formula  space group  method  directional harmonic mean hole mass ⟨1/m$_h$*⟩⁻¹ [m_0]
Cd$_4$MgBeS$_2$Se$_4$  No. 8  SCAN+rVV10  0.373
Ta3NbNi4Ga4  P-43m  rSCAN  0.212